DFT results

- Cu$_{5}$S$_{2}$Cl$_{3}$ (001) (space group Cm, No. 8): DFT-r2SCAN surface energy γ 0.2 J m⁻²
- Zn2Sn2AsP3 (space group C2), (100) surface: DFT-r2SCAN (remark: may be polar) surface energy γ 1.0 J m⁻²
- Nb$_{19}$Ge$_{5}$ (012) (space group P2/m, No. 10): DFT-r2SCAN surface energy γ 2.2 J m⁻²
- CsGe$_{7}$P$_{15}$ (11$\bar{2}$0) (space group R3m, No. 160): r2SCAN+rVV10 surface energy γ 0.9 J m⁻²
- Mg30CdZnO32 (space group P4/mmm), (001) surface: DFT-r2SCAN surface energy γ 1.0 J m⁻²
- Co$_{3}$Ni$_{2}$Pt$_{3}$Cu (131) (space group C2, No. 5): DFT-r2SCAN surface energy γ 1.8 J m⁻²
- Cs3AlSb2 (space group P21/c), (100) surface: r2SCAN+rVV10 surface energy γ 0.2 J m⁻²
- Pd$_{3}$Zn$_{2}$ (100) (space group Cmmm, No. 65): DFT-r2SCAN surface energy γ 1.5 J m⁻²
- NaVCl$_{6}$ (20$\bar{1}$) (space group C2/c, No. 15): r2SCAN+rVV10 (remark: perhaps lowered by a distortion) surface energy γ 0.2 J m⁻²
- BeAlAsTe (space group P63mc), (21-30) surface: DFT-r2SCAN surface energy γ 0.7 J m⁻²
- FeZn$_{7}$ (331) (space group Fm$\bar{3}$m, No. 225): DFT-r2SCAN surface energy γ 1.1 J m⁻²
- Cs$_{2}$CdGeTe$_{4}$ (001) (space group C2/c, No. 15): r2SCAN+rVV10 surface energy γ 0.2 J m⁻²
- Sc$_{4}$CO$_{3}$ (01$\bar{1}$5) (space group R$\bar{3}$m, No. 166): DFT-r2SCAN surface energy γ 1.3 J m⁻²
- Ti$_{2}$GeSi$_{3}$ (101) (space group C222$_{1}$, No. 20): DFT-r2SCAN surface energy γ 1.8 J m⁻²
- Zr$_{2}$CoCuGe$_{2}$ (001) (space group I$\bar{4}$2d, No. 122), without spin polarization: DFT-r2SCAN (remark: may be polar) surface energy γ 2.0 J m⁻²
- hafnium dioxide (HfO$_{2}$) (space group Pbcn, No. 60), (110) slab: DFT-r2SCAN surface energy γ 1.6 J m⁻²